RPBE//r2SCAN+rVV10 run on 2×1 reconstruction of the clean Si(001) surface, reaction Ge2H6(g) → Ge2H5* + H* (dissociative adsorption) at neighbouring atoms of two dimers in one row (bare Si and bare Si), 2.36 nm² surface cell (remark: r2SCAN+rVV10 missed its lab check on barriers) finished: activation barrier (from the adsorbed state) = 0.14 eV, transition-state energy (relative to the separated reactants) = 0.20 eV, reverse barrier = 1.82 eV, overall barrier (largest rise from any state to a later one) = 0.20 eV